Calculated properties

- (110)-oriented tetragonal InIrO₄ surface [#109], 9.3 Å film: GGA-PBEsol E_surf 1.2 J m⁻²
- CoNi2Al2, (001) film, about 7 Å thick (on the ordered crystal's own axes), with Ag for the outermost Ni: TASK electron work function 3.9 eV
- ilmenite-type ZnGeO3 [R-3]: evGW@r2SCAN calculated max. energy gap near E_F 5.317 eV, calculated energy gap between occupied and unoccupied states 5.317 eV
- tetragonal Ga₂Te₃ (digallium tritelluride) [#109]: HSE calculated max. energy gap near E_F 1.743 eV, calculated energy gap between occupied and unoccupied states 1.743 eV [lab value: Ga2Te3 (F-43m): band gap 1.1 eV (298 K)]
- orthorhombic Co₃Ir₄Ru₂ [#44]: HSE (remark: doubtful: it includes the strain energy of another functional's geometry) mixing energy relative to Ir₄Co₅ and Ir₄Ru₅ in the I4/mmm structure 350.2 meV per atom
- Ca4Bi4O8IBr2Cl [P1]: TM (remark: doubtful: it includes the strain energy of another functional's geometry) formation energy -2.1 eV atom⁻¹
- Mg4Zn3CdTe8 [C2]: GGA-PBEsol formation energy -0.6 eV atom⁻¹
- monoclinic CoO₄V [#12], Ti substitutional on vanadium, 1 in 6: r2SCAN+rVV10 calculated max. energy gap near E_F 0.486 eV, calculated energy gap between occupied and unoccupied states 0.248 eV
- monoclinic CFe₂Sc₂Sn₂ [#12]: r²SCAN average volume per atom 17 Å³ per atom
- (110)-oriented tetragonal CoCrMn₂ surface [#123], 6.0 Å film: GGA-PBEsol (remark: doubtful) average DOS within approximately ±0.2 eV of the Fermi level 0.943 states/eV per atom, spin polarization P close to the Fermi level -0.35 %, largest local magnetic moment (spin contribution) 2.808 Bohr magnetons
- orthorhombic CuS₂Y [#62]: GGA-PBEsol formation energy -1.4 eV atom⁻¹
- Ti3C2Si [P63/mmc], Be substituting for Si, 1 in 8: HSE average DOS within approximately ±0.4 eV of the Fermi level 0.233 states/eV per atom
- MgIrRhAl [F-43m], neutral Ir-on-Rh antisite, 32-atom cell: r²SCAN mean outward displacement of first-shell atoms from the defect site 0.003 Å, maximum host-atom displacement 0.011 Å
- cubic AgAlHfPd [#216], Ge substitutional on Al, 1 in 8: vdW-DF2 (remark: doubtful: it includes the strain energy of another functional's geometry) substitution energy E_sub 1.1 eV
- V8Cr [I4/mmm], (100) surface, 13.3 Å film: r²SCAN average nearest-neighbor distance 2.495 Å, vertical distance between the film's topmost and bottommost nuclei 11.55 Å, minimum interatomic distance 2.406 Å
- (001)-oriented tetragonal CuPt surface [#141], 20.9 Å film: GGA-PBEsol E_surf 2.1 J m⁻²
- cubic SnTi₃ [#221], Fe substitutional on Ti, 1 in 24: GGA-PBEsol substitution energy E_sub 0.6 eV
- CaCoF5 [C2/c], neutral Co interstitial, 28-atom cell: r²SCAN (remark: not the ground state) total magnetization of the cell 17 Bohr magnetons, largest local magnetic moment (spin contribution) 3.069 Bohr magnetons
- triclinic F₅Pd₂ [#2], O substitutional on F (site 2 of 3), 1 in 20: r²SCAN (remark: doubtful: it includes the strain energy of another functional's geometry) substitution energy E_sub 1.8 eV
- (110)-oriented cubic ordered LaIn₀.₅Ga₀.₅ surface [#225], 8.1 Å film: r2SCAN+D3(BJ)-ATM average DOS within approximately ±0.2 eV of the Fermi level 1.140 states/eV per atom
- Nb2MoSiGe [Pmc21]: r²SCAN D_calc 8.053 g/cm3, average nearest-neighbor distance 2.547 Å, lattice parameter a 3.565 Å, unit cell dimension b 6.658 Å, c-axis lattice parameter 6.646 Å, average distance from Si to its 9 nearest neighbors 2.605 Å
- cubic CdMn₄Ta [#216]: AM05 magnetic moment per atom 0.3 μB/atom
- tetragonal AlGe₃Sr₂Zn₄ [#115], neutral Zn vacancy (site 1 of 3), 30-atom cell, from the pure elements: HSE (remark: doubtful: it includes the strain energy of another functional's geometry) ΔE_f 1.2 eV
- (100)-oriented orthorhombic ordered Hf₀.₅Ti₀.₅Si₂ surface [#51], 9.0 Å film: GGA-PBEsol electron work function 4.5 eV